Calculated properties

r²SCAN run on Sr2CaF6 [Immm] finished: calculated E_g = 7.65 eV
HSE run on CaRuGe [P4/nmm] finished: calculated E_g = 0.00 eV
HSE run on BaSrYNbO6 [P222] finished: calculated E_g = 4.58 eV
HSE run on MgZrSe3 [P2_1/m] finished: calculated E_g = 1.18 eV
HSE run on Cs4KPu3O12 [Immm] finished: calculated E_g = 2.15 eV
HSE run on TiSn(PO4)2 [P2_1/m] finished: calculated E_g = 3.02 eV
HSE run on HfFeIrAl [F-43m] finished: calculated E_g = 1.51 eV
HSE run on AgBiOTe [P4/nmm] finished: calculated E_g = 0.59 eV
HSE run on GdCu3Fe4O12 [Im-3] finished: calculated E_g = 2.09 eV
HSE run on Na2UTeO7 [Ama2] finished: calculated E_g = 3.87 eV
HSE run on AgIn3As2S2 [P-4m2] finished: calculated E_g = 0.68 eV
HSE run on AgCoCr4Se8 [F-43m] finished: calculated E_g = 0.00 eV
GW (G₀W₀@r²SCAN) run on As2Se3 [C2/m] finished: calculated E_g = 1.09 eV; vs experimental value: As2Se3 (amorphous): optical gap = 1.7 eV (optical absorption edge)
r²SCAN run on Ca2Ni6SiC [R-3m] finished: calculated E_g = 0.00 eV
HSE run on Rb2MgCdF6 [Fm-3m] finished: calculated E_g = 7.38 eV
r²SCAN+rVV10 run on C18H2BrClF10 [P-1] finished: calculated E_g = 3.70 eV